First-principles data

With r2SCAN on HSE06 geometries, we obtain for Si on the C site paired with Si on the C site (Si_C–Si_C) in 4H-silicon carbide in P6₃mc, no. 186 (4H polytype, charge +1, spin 1/2, on the hexagonal site of C and the hexagonal site of C, about Cs symmetry, nucleus: Si with 3 C at 1.86 to 1.87 Å and 1 Si at 2.22 Å, 2.22 Å from the atom with the most spin, mean of 2 alike) a site spin magnetisation (Voronoi-cell integration) of 0.093 electrons.
With r2SCAN on HSE06 geometries, we obtain for Ca on the Hf site paired with an O-site vacancy (Ca_Hf–V_O) in monoclinic hafnium oxide (charge +1, spin 1/2, on the O site with 3 Hf at a mean 2.08 Å, about C1 symmetry, nucleus: Hf with 7 O at 2.02 to 2.24 Å, 2.12 Å from the atom with the most spin) (remark: this charge is never the stable one) a site spin magnetisation (Voronoi-cell integration) of -0.013 electrons.